compound & space group & method & remark & E_form [eV per atom] \\
\hline
Ag2ZnSnS4 (silver zinc tin sulfide) & I-42m, No. 121 & PET-OMAD-S+D3(BJ) (machine-learned potential) & - & -0.42 \\
SrLuCuS3 & Cmcm, No. 63 & DFT (LDA) & - & -1.84 \\
Li4AgAu3O4 & C2/m, No. 12 & WC & doubtful: it includes the strain energy of another functional's geometry & -0.90 \\
ScZr2ZnN & P4/mmm & PET-OMat-S (machine-learned potential) & - & -0.92 \\
SrCuGaN & P4/nmm, No. 129 & DFT (LDA) & doubtful: it includes the strain energy of another functional's geometry & -0.51 \\
CuGa3As2Se2 & P-4m2, No. 115 & DFT-r2SCAN & - & -0.51 \\
Fe4Ga3 & I4/mmm, No. 139 & DFT-HSE06 & - & -0.06 \\
La2Ni2Al & Immm & SevenNet-l3i5 (machine-learned potential) & - & -0.47 \\
NiNbAl2 & P4/mmm, No. 123 & DFT-r2SCAN & - & -0.45 \\
SnPb4Se2Te3 & R3m, No. 160 & DFT-r2SCAN & - & -0.52 \\
Na2YSbO4 & P2/m, No. 10 & SevenNet-l3i5 (machine-learned potential) & - & -2.01 \\
MgSc3Pt2 & P4/mmm, No. 123 & DFT-PBEsol & - & -0.84 \\
PtNiSi2 & P4mm & DFT-r2SCAN & - & -0.46 \\
CaAg2In & Fm-3m, No. 225 & DFT-HSE06 & - & -0.31 \\
MgBePb2As4 & I-4 & DFT-r2SCAN & - & -0.18 \\
CoPtSi & F-43m & DFT-HSE06 & - & -0.45 \\
Nb4Co5Ir3 & P2/m, No. 10 & DFT-PBEsol & - & -0.27 \\
LaHf2Al4 & I4/mmm & DFT-r2SCAN & - & -0.39 \\
Y3AuAl3Ge2 & P-62m & PET-MAD-S 1.6 (machine-learned potential) & - & -0.82 \\
TiMoP & Pmmn, No. 59 & rVV10 & doubtful: it includes the strain energy of another functional's geometry & -0.62 \\
Ru3GeSi2 & P4/mmm, No. 123 & DFT-PBEsol & - & -0.57 \\
W3VC2N2 & R-3m, No. 166 & DFT (LDA) & doubtful: it includes the strain energy of another functional's geometry & -0.41 \\
Na2AgTlBr5Cl & P1, No. 1 & DFT-r2SCAN & - & -1.18 \\
RbYRuH6 & F-43m, No. 216 & DFT-HSE06 & - & -0.42 \\
Rh7Pt & Fm-3m, No. 225 & DFT-PBEsol & - & -0.01 \\
Ba2HgAsSb & P2_1/m, No. 11 & DFT-HSE06 & - & -1.00 \\
Pb2Ag2SeTeF2 & P4mm & AM05 & - & -1.04 \\
CaPd2Au4 & I4/mmm & r²SCAN+SOC & - & -0.46 \\
LaNi2P2 & I4/mmm, No. 139 & DFT-PBEsol & - & -1.08 \\
InAl2GaN2Sb2 & Pm & PET-OMAD-S (machine-learned potential) & - & -0.25 \\
Ba3Zn3AsP2H3 & R3, No. 146 & DFT-r2SCAN & - & -0.85 \\
LuAg2 & I4/mmm & PET-OMAD-S (machine-learned potential) & - & -0.32 \\